DFT results

formula; symmetry; functional; best power factor with electrons, as a mean over directions, by a model fitted to full matrix elements [μW/(cm K²)]
tetragonal Al4C2SeS; I-4, no. 82; a model fitted to full electron-phonon transport (PBEsol, on bands fitted to HSE06's); 9.6